transition-state theory on r²SCAN+rVV10 with PBEsol's prefactor run on a single Zn adatom at an A step (with a square microfacet) of Rh(111) (remark: this method missed its lab check on barriers; the slab's magnetism may be an artefact) finished: rate per path of descending the step by a hop (25 °C) = 2.8e+07 s⁻¹, rate per path of descending the step by a hop (100 °C) = 2.6e+08 s⁻¹, rate per path of descending the step by a hop (250 °C) = 3.4e+09 s⁻¹, rate per path of descending the step by a hop (400 °C) = 1.4e+10 s⁻¹
transition-state theory on RPBE with r²SCAN+rVV10's prefactor run on single Al adatom at a B-type step on Al(111) with 50% Ge in the edge row, at every other site (remark: the same calculation in r2SCAN+rVV10 missed its lab check on barriers; the adatom is metastable, as it's lower once it enters or rearranges the surface; the added element's arrangement is assumed) finished: rate per path of descending the step by a hop (25 °C) = 4.8e+10 s⁻¹, rate per path of descending the step by a hop (100 °C) = 1.1e+11 s⁻¹